First-principles data

- cubic ZrAuGa (F-43m, No. 216): HSE06 hybrid DFT volume 20.4 Å3/atom